Computed values

When ErV2 in P6/mmm, No. 191 is calculated with MACE-MPA-0 (machine-learned potential) (remark: doubtful: it relaxed to a cell whose proportions differ from the given one's by over 8%), the lowest zone-center optical phonon frequency (negative if imaginary) is -107.8 cm⁻¹. We ran PET-OMat-S (machine-learned potential) on TiTaMoCo in Imm2, No. 44 and found that its lowest zone-center optical phonon frequency (negative if imaginary) is 128.4 cm⁻¹. We ran PET-OMat-S (machine-learned potential) on YIn2AlN4 in C2/m and found that its lowest zone-center optical phonon frequency (negative if imaginary) is -60.62 cm⁻¹. When V4NO in I41md is calculated with PBEsol, the lowest zone-center optical phonon frequency (negative if imaginary) is -95.07 cm⁻¹. We ran PET-OMat-S (machine-learned potential) on Ni3HgAl2 in P4/mmm, No. 123 and found that its lowest zone-center optical phonon frequency (negative if imaginary) is 72.57 cm⁻¹. When CsBiSSe in R3m, No. 160 is calculated with PBEsol, the lowest zone-center optical phonon frequency (negative if imaginary) is 43.96 cm⁻¹, the ⟨ε∞⟩ is 8.659 and the long-wavelength index of refraction (isotropic average) is 2.943. We ran PET-OMAD-S (machine-learned potential) on SrLaCu2Ge12 in I4/mmm and found that its lowest zone-center optical phonon frequency (negative if imaginary) is -49.47 cm⁻¹. When α-NbO2 in I41/a (+0.5% biaxial strain in the (001) plane) is calculated with HSE06, the lowest zone-center optical phonon frequency (negative if imaginary) is 76.50 cm⁻¹. When Mn3NiSi4 in R3, No. 146 is calculated with SevenNet-0 (machine-learned potential), the lowest zone-center optical phonon frequency (negative if imaginary) is 142.1 cm⁻¹. When Ir7Ga3 in C2/m, No. 12 is calculated with MACE-MPA-0 (machine-learned potential), the lowest zone-center optical phonon frequency (negative if imaginary) is -57.56 cm⁻¹. We ran PET-OMat-S (machine-learned potential) on Hf3Ti3Ni4Zn2 in I4mm, No. 107 (I4mm configuration, 78% heteroatomic pairs) and found that its lowest zone-center optical phonon frequency (negative if imaginary) is -57.79 cm⁻¹. When Ti4PbSiN2 in P2/m, No. 10 is calculated with HSE06, the lowest zone-center optical phonon frequency (negative if imaginary) is -42.66 cm⁻¹. We ran HSE06 on potassium hexafluoroantimonate in R-3, No. 148 and found that its lowest zone-center optical phonon frequency (negative if imaginary) is 40.72 cm⁻¹. When Sc3CP in Cmcm, No. 63 is calculated with PBEsol, the lowest zone-center optical phonon frequency (negative if imaginary) is 135.5 cm⁻¹. We ran LDA on silver indium selenide in P3m1, No. 156 and found that its lowest zone-center optical phonon frequency (negative if imaginary) is 26.94 cm⁻¹. We ran r2SCAN+rVV10 on MnC18N5H16O4 in P-1, No. 2 (+3% uniaxial strain parallel to [001]) and found that its lowest zone-center optical phonon frequency (negative if imaginary) is 43.11 cm⁻¹. We ran MACE-MPA-0+D3(BJ) (machine-learned potential) on C4H12F4O2Se2Sn2 in P-1, No. 2 (under 8 GPa) and found that its lowest zone-center optical phonon frequency (negative if imaginary) is 65.01 cm⁻¹. We ran SevenNet-0+D3(BJ) (machine-learned potential) on Ba5Bi4 in Cmce, No. 64 and found that its lowest zone-center optical phonon frequency (negative if imaginary) is 23.17 cm⁻¹. When SrLaRu2Pb2 in P4mm, No. 99 is calculated with HSE06, the lowest zone-center optical phonon frequency (negative if imaginary) is 65.09 cm⁻¹. When ScCsSe2 in R-3m, No. 166 is calculated with PET-OMat-S (machine-learned potential), the lowest zone-center optical phonon frequency (negative if imaginary) is 57.12 cm⁻¹. We ran MACE-MPA-0 (machine-learned potential) on MoAl3 in P6_3/mmc, No. 194 and found that its lowest zone-center optical phonon frequency (negative if imaginary) is -121.6 cm⁻¹. When Ta6W5Ru in Immm, No. 71 is calculated with PET-OMat-S (machine-learned potential), the lowest zone-center optical phonon frequency (negative if imaginary) is 108.5 cm⁻¹. We ran EAM (force field) on Co3Cu2Al in C2/m (remark: doubtful: it relaxed to a cell whose proportions differ from the given one's by over 8%) and found that its lowest zone-center optical phonon frequency (negative if imaginary) is 108.1 cm⁻¹. When CuInSn2O6 in R3, No. 146 is calculated with MACE-MPA-0 (machine-learned potential), the lowest zone-center optical phonon frequency (negative if imaginary) is 78.98 cm⁻¹.